DFT results

crystal & symmetry & system & theory & remark & result \\
\hline
CdHgTe2 & P21/c & sheet, 2 layers & HSE06+D3(BJ) & - & E$_{vac}$ − E$_{CBM}$ 4.23 eV \\
zirconium aluminum selenide Zr$_{3}$AlSe & Cmcm, No. 63 & - & DFT-PBEsol & - & Debye temperature derived from elastic moduli 357.0 K \\
intermetallic NpSn$_{3}$ & P4/mmm, No. 123 & $\mathrm{Ca_{Np}}$, 1 in 8 & DFT-r2SCAN & doubtful: it includes the strain energy of another functional's geometry & substitution energy E$_{sub}$ 0.18 eV \\
titanium aluminum nitride Ti$_{5}$Al$_{2}$N$_{3}$ & R-3m, No. 166 & - & DFT-HSE06 & - & electronic density of states near the Fermi level (within about 0.4 eV) 0.354 states/eV per atom \\
barium niobium zinc oxide BaNb$_{6}$ZnO$_{9}$ & I2$_{1}$2$_{1}$2$_{1}$, No. 24 & far pair & DFT-r2SCAN & doubtful & pair interaction energy (negative = attractive) 0.165 eV \\
ordered Ga$_{0.2}$Al$_{0.8}$As$_{0.4}$Sb$_{0.6}$ & R3m, No. 160 & $\mathrm{Zn_{Ga}}$, 25% Zn & DFT-r2SCAN & doubtful: the moment doesn't fit the electron count, so bands are partly filled on this k-mesh & total spin moment m$_{s}$ of the cell 0.556 Bohr magnetons; maximum spin magnetic moment on a single atom 0.057 Bohr magnetons \\
intermetallic NbNi$_{5}$ & F-43m, No. 216 & - & DFT (LDA) & - & electronic density of states near the Fermi level (within about 0.4 eV) 0.902 states/eV per atom \\
BeAg2SnS4 & I-42m & (100) surface, 7.9 Å film & HISS & - & computed bandgap energy 1.83 eV \\
Hf4VGa3 & I4/mcm & (101) surface, 11.6 Å film & HSEsol & doubtful: it includes the strain energy of another functional's geometry & surface formation energy 2.16 J/m² \\
intermetallic Sc$_{2}$Pd & Fd-3m, No. 227 & $\mathrm{Lu_{Sc}}$ (14-fold site), 1 in 16 & r2SCAN+SOC & - & substitution energy E$_{sub}$ 0.01 eV \\
InZr$_{2}$N MAX phase & - & $\mathrm{B_{N}}$, 1 in 8 & MACE-MPA-0 (machine-learned potential) & - & substitution energy E$_{sub}$ 2.18 eV \\
Ag2CdGeSeTe3 & Cm & (010) surface, 8.8 Å film & DFT-HSE06 & - & computed direct band gap 1.360 eV \\
intermetallic CoPt$_{2}$Ni$_{3}$ & P-3m1, No. 164 & (10-10)-oriented surface, 6.8 Å film & DFT-HSE06 & - & computed bandgap energy 0.00 eV \\
intermetallic TaRh$_{2}$ & Cmcm, No. 63 & (001)-oriented surface, 3.9 Å film & r2SCAN+SOC & doubtful: it includes the strain energy of another functional's geometry & surface formation energy 2.68 J/m² \\
CaFeNiSi2 & I-4m2 & (100) surface, 11.6 Å film & DFT-PBEsol & - & surface formation energy 1.88 J/m² \\
Cd6HgS5Se2 & R3m & neutral S vacancy (site 3 of 5), 42-atom cell & DFT-HSE06 & - & computed maximum gap around the Fermi energy 1.077 eV; computed ε(lowest unoccupied) − ε(highest occupied) 1.077 eV \\